Computed values

a calculation of effective masses (r2SCAN on HSE06's structure, without spin-orbit coupling) run on cadmium aluminum selenide (CdAl2Se4) in Fd-3m finished: lowest hole effective mass in any crystal direction = 0.64 mₑ, highest hole effective mass in any crystal direction = 0.64 mₑ, vertical energy spacing from the valence band edge to the next band below = 0.55 eV, smallest vertical gap to the next band up among states near the conduction band edge = 0.16 eV, minimum energy spacing between the highest and second-highest valence bands near the band edge = 0.00 eV, r2SCAN mean effective mass m* of the heavier carrier type = 0.64 mₑ
a calculation of effective masses (r2SCAN on HSE06+D3's structure, without spin-orbit coupling) run on ordered In0.5Ga0.5Te in R3m finished: lowest hole effective mass in any crystal direction = 0.09 mₑ, highest hole effective mass in any crystal direction = 0.83 mₑ, vertical energy spacing from the valence band edge to the next band below = 1.06 eV, smallest vertical gap to the next band up among states near the conduction band edge = 1.36 eV, minimum energy spacing between the highest and second-highest valence bands near the band edge = 0.97 eV, r2SCAN mean effective mass m* of the heavier carrier type = 0.24 mₑ
r2SCAN run on Hf3Li2ON4 in Immm finished: lowest hole effective mass in any crystal direction = 0.18 mₑ, highest hole effective mass in any crystal direction = 44.77 mₑ, DOS effective mass md* for holes = 1.26 mₑ, vertical energy spacing from the valence band edge to the next band below = 0.23 eV, minimum energy spacing between the highest and second-highest valence bands near the band edge = 0.17 eV, splitting between the spin-up and spin-down valence band maxima = 0.00 eV